Calculated properties

- protolysis reaction NbCl5(g) + (CH3)3CNH2(g) → Nb((CH3)3CNH)Cl4(g) + HCl(g): r2SCAN-D4//ωB97X-D3(BJ) (remark: the same calculation in ωB97M-V missed its lab check on transition metals' reaction enthalpies) reaction enthalpy at 298 K 15.5 kJ/mol
- TaI5 + HCOOH → Ta(HCOO)I4 + HI (gas-phase protonolysis): r2SCAN-D4//ωB97X-D3(BJ) (remark: the same calculation in ωB97M-V missed its lab check on transition metals' reaction enthalpies) reaction enthalpy at 298 K -29.9 kJ/mol
- gas-phase reaction Al(CH3CH(CH3)O)(N(CH3)2)2 → AlH(N(CH3)2)2 + CH3C(CH3)O: r2SCAN-D4//PBE0-D3(BJ) (remark: not checked against measurements) reaction enthalpy at 298 K 173.6 kJ/mol
- exchange reaction WCl6(g) + Zn(C2H5)2(g) → W(C2H5)Cl5(g) + Zn(C2H5)Cl(g): ωB97M-V//ωB97X-D3(BJ) (remark: not checked against measurements) reaction enthalpy at 298 K -77.6 kJ/mol, Gibbs energy of reaction at 100 °C and 1 bar -84.2 kJ/mol, Gibbs energy of reaction at 200 °C and 1 bar -86.3 kJ/mol, Gibbs energy of reaction at 300 °C and 1 bar -88.5 kJ/mol, Gibbs energy of reaction at 400 °C and 1 bar -90.8 kJ/mol
- gas-phase reaction Y(acac)3 + H2O → Y(OH)(acac)2 + Hacac, acac: acetylacetonato: PBE0-D3(BJ) (remark: not checked against measurements) reaction enthalpy at 298 K 85.4 kJ/mol, reaction entropy at 298 K and 1 bar 54 J/(mol K)
- gas-phase reaction Rh(acac)(cod) → Rh(cod) + acac, acac: acetylacetonate, cod: 1,5-cyclooctadiene: RPBE//PBE0-D3(BJ) (remark: not checked against measurements) reaction enthalpy at 298 K 347.5 kJ/mol
- the gas-phase oxidative addition RhH(CO)3 + SiH2Cl2 → RhH2(SiHCl2)(CO)3: PBE0-D3(BJ)//ωB97X-D3(BJ) (remark: the same calculation in ωB97M-V missed its lab check on transition metals' reaction enthalpies) reaction enthalpy at 298 K -73.7 kJ/mol
- gas-phase reaction Al(NEtMe)3 + HF → AlF(NEtMe)2 + HNEtMe: r2SCAN-D4//PBE0-D3(BJ) (remark: not checked against measurements) reaction enthalpy at 298 K -111.6 kJ/mol